Computed values

a fit to the RPA's screening (on r2SCAN's bands) run on Li₂AgBiSe₃ (lithium silver bismuth selenide) (space group Cc) finished: range-separation parameter μ = 1.18 Å⁻¹
a fit to the RPA's screening (on r2SCAN's bands) run on LuRa₂SbO₆ (space group Fm3̄m) finished: range-separation parameter μ = 1.44 Å⁻¹
a fit to the RPA's screening (on r2SCAN's bands) run on BaSn₂S₃ (barium tin sulfide) (space group Cm) finished: range-separation parameter μ = 1.21 Å⁻¹
a fit to the RPA's screening (on r2SCAN's bands) run on cubic perovskite CaKCl₃ finished: range-separation parameter μ = 1.24 Å⁻¹
a fit to the RPA's screening (on r2SCAN's bands) run on TlInSe₂ (thallium indium selenide) (space group I4/mcm) finished: range-separation parameter μ = 1.21 Å⁻¹
a fit to the RPA's screening (on r2SCAN's bands) run on RbNaBr₂ (rubidium sodium bromide) (space group R3̄m) finished: range-separation parameter μ = 1.17 Å⁻¹
a fit to the RPA's screening (on r2SCAN's bands) run on wurtzite BAs (space group P6₃mc) finished: range-separation parameter μ = 1.36 Å⁻¹
a fit to the RPA's screening (on r2SCAN's bands) run on AgNO3 (space group R3c) finished: range-separation parameter μ = 1.42 Å⁻¹
a fit to the RPA's screening (on r2SCAN's bands) run on AgCs₂SbCl₆ double perovskite (space group Fm3̄m) finished: range-separation parameter μ = 1.19 Å⁻¹
a fit to the RPA's screening (on r2SCAN's bands) run on KBeBO3 (space group C2/m) finished: range-separation parameter μ = 1.44 Å⁻¹
a fit to the RPA's screening (on r2SCAN's bands) run on 4H-PbI₂ finished: range-separation parameter μ = 1.11 Å⁻¹
a fit to the RPA's screening (on r2SCAN's bands) run on CaInI3 (space group Cmcm) finished: range-separation parameter μ = 1.15 Å⁻¹
a fit to the RPA's screening (on r2SCAN's bands) run on Hg3SbS4Cl (space group R3) finished: range-separation parameter μ = 1.23 Å⁻¹
a fit to the RPA's screening (on r2SCAN's bands) run on BiSb₃O₆ (space group P1) finished: range-separation parameter μ = 1.26 Å⁻¹
a fit to the RPA's screening (on r2SCAN's bands) run on Cs2TeI6 (space group Fm-3m) finished: range-separation parameter μ = 1.10 Å⁻¹
a fit to the RPA's screening (on r2SCAN's bands) run on chalcopyrite InLiTe₂ finished: range-separation parameter μ = 1.09 Å⁻¹
a fit to the RPA's screening (on r2SCAN's bands) run on MgB₄O₇ (space group R3̄) finished: range-separation parameter μ = 1.49 Å⁻¹
a fit to the RPA's screening (on r2SCAN's bands) run on CdZn2PBr3 (space group Pm) finished: range-separation parameter μ = 1.19 Å⁻¹
a fit to the RPA's screening (on r2SCAN's bands) run on MgHgSe₂ (magnesium mercury selenide) (space group P4̄m2) finished: range-separation parameter μ = 1.15 Å⁻¹
a fit to the RPA's screening (on r2SCAN's bands) run on Na₂CsBAs₂ (space group I4/mmm) finished: range-separation parameter μ = 1.07 Å⁻¹
a fit to the RPA's screening (on r2SCAN's bands) run on GaCdSbS₄ (space group I4̄) finished: range-separation parameter μ = 1.22 Å⁻¹
a fit to the RPA's screening (on r2SCAN's bands) run on ScOI (space group Pmmn) finished: range-separation parameter μ = 1.26 Å⁻¹
a fit to the RPA's screening (on r2SCAN's bands) run on wurtzite MgTe (space group P6₃mc) finished: range-separation parameter μ = 1.09 Å⁻¹
a fit to the RPA's screening (on r2SCAN's bands) run on TlAgI₂ (thallium silver iodide) (space group I4/mcm) finished: range-separation parameter μ = 1.20 Å⁻¹